{"compound": "Rh2Al9(001) surface", "space_group": "P21/c, #14", "system": "top layer Rh, then 2 Al", "method": "r²SCAN", "work function [eV]": 4.33}
{"compound": "Zr5Sn3B", "space_group": "P63/mcm", "system": "(0001) surface, ending in half a plane of Zr2B over Zr3Sn3", "method": "r²SCAN", "work function [eV]": 3.35}
{"compound": "TbAl2Si2", "space_group": "P-3m1", "system": "(10-10) surface, ending in AlSi over AlSi", "method": "r²SCAN", "work function [eV]": 4.71}
{"compound": "AgInTeSe(10-11) surface", "space_group": "R3m, #160", "system": "top layer Ag, then Te", "method": "r2SCAN+rVV10", "work function [eV]": 5.32}
{"compound": "Ba5InGa2(112) surface", "space_group": "I4/mcm, #140", "system": "top layer Ba, then 2 Ba", "method": "r²SCAN", "work function [eV]": 2.13}
{"compound": "La3NiIr2Zn3", "space_group": "P-62m", "system": "(11-20) surface, ending in Zn over 2 La", "method": "r²SCAN", "work function [eV]": 2.46}
{"compound": "HoCo3Cu2", "space_group": "P6/mmm", "system": "(10-10) surface, ending in HoCo over Cu", "method": "r²SCAN", "work function [eV]": 3.47}
{"compound": "Ga3Al(010) surface", "space_group": "Cmmm, #65", "system": "top layer a half-occupied layer of Ga, then GaAl", "method": "r²SCAN", "work function [eV]": 4.35}
{"compound": "BiCuOTe(101) surface", "space_group": "P4/nmm, #129", "system": "top layer Te, then CuO", "method": "r²SCAN", "work function [eV]": 4.39}
{"compound": "Y2Sc3Rh2(100) surface", "space_group": "C2/m, #12", "system": "top layer Sc, then Sc and YRh", "method": "r²SCAN", "work function [eV]": 3.08}
{"compound": "DyNiGa2(001) surface", "space_group": "Cmcm, #63", "system": "top layer Ga, then DyNi", "method": "r²SCAN", "work function [eV]": 4.26}
{"compound": "La2YHfAs4(10-1) surface", "space_group": "P2/m, #10", "system": "top layer LaHfAs2, then As", "method": "r2SCAN+rVV10", "work function [eV]": 3.47}
{"compound": "Y2Rh3Ge5(101) surface", "space_group": "Ibam, #72", "system": "top layer Rh, then Ge", "method": "r²SCAN", "work function [eV]": 4.23}
{"compound": "Mg2Ni3Si", "space_group": "R-3m", "system": "(01-12) surface, ending in Mg over 2 Ni", "method": "r²SCAN", "work function [eV]": 3.65}
{"compound": "WCoB(001) surface", "space_group": "Pnma, #62", "system": "top layer Co, then B", "method": "r²SCAN", "work function [eV]": 4.68}
{"compound": "ZrFe2Si2(001) surface", "space_group": "I4/mmm, #139", "system": "top layer a half-occupied layer of Zr, then Si", "method": "r²SCAN", "work function [eV]": 3.52}
{"compound": "YZrSb(001) surface", "space_group": "I4/mmm, #139", "system": "top layer Y, then Sb", "method": "r2SCAN+rVV10", "work function [eV]": 2.52}
{"compound": "skutterudite CeRu4P12(211) surface", "system": "top layer P, then P, P, P and Ru2P2", "method": "r²SCAN", "work function [eV]": 5.15}
{"compound": "Li4Ba3Bi4(121) surface", "space_group": "Immm, #71", "system": "top layer Li, then Bi", "method": "r2SCAN+rVV10", "work function [eV]": 3.57}
{"compound": "Ho2Ni2Pb(001) surface", "space_group": "Cmmm, #65", "system": "top layer a half-occupied layer of Ho, then Ni2Pb", "method": "r²SCAN", "work function [eV]": 3.22}
{"compound": "Ba10Bi4O3(103) surface", "space_group": "I4/mmm, #139", "system": "top layer a half-occupied layer of Ba, then BaO", "method": "r2SCAN+rVV10", "work function [eV]": 2.24}
{"compound": "LuCr4Al8(101) surface", "space_group": "I4/mmm, #139", "system": "top layer a half-occupied layer of Al, then LuCr2Al2", "method": "r²SCAN", "work function [eV]": 4.07}
{"compound": "Ca4MgRh", "space_group": "C2/c", "system": "(001) surface, ending in Mg (out of MgRh) over Ca", "method": "r²SCAN", "work function [eV]": 2.91}
{"compound": "ZnFeSnO4(001) surface", "space_group": "Imma, #74", "system": "top layer Sn2O4, then Zn", "method": "r²SCAN", "work function [eV]": 3.94}
{"compound": "Ag2TeSe3(001) surface", "space_group": "Cc, #9", "system": "top layer a half-occupied layer of Se, then Ag2Te", "method": "r2SCAN+rVV10", "work function [eV]": 4.99}
{"compound": "Lu2BiO2(101) surface", "space_group": "I4/mmm, #139", "system": "top layer O, then Lu", "method": "r²SCAN", "work function [eV]": 2.39}
{"compound": "Co2Ta9S6(10-11) surface", "space_group": "P-62m, #189", "system": "top layer Ta, then S", "method": "r²SCAN", "work function [eV]": 3.85}
{"compound": "Y2Ir3Al", "space_group": "R-3m", "system": "(0001) surface, ending in half a plane of Al over Y", "method": "r²SCAN", "work function [eV]": 3.00}
{"compound": "Ba4Zn3Al", "space_group": "Pmm2", "system": "(001) surface, ending in Ba over Al", "method": "r²SCAN", "work function [eV]": 1.76}
{"compound": "USbTe(100) surface", "space_group": "P4/nmm, #129", "system": "top layer a half-occupied layer of USbTe, then USbTe", "method": "r2SCAN+rVV10", "work function [eV]": 4.23}
{"compound": "Bi2In2Te5", "space_group": "P-3m1", "system": "(0001) surface, ending in Te over In", "method": "r2SCAN+rVV10", "work function [eV]": 5.02}
{"compound": "Y3Au2(110) surface", "space_group": "P4/mbm, #127", "system": "top layer 2 Y, then Y", "method": "r²SCAN", "work function [eV]": 2.91}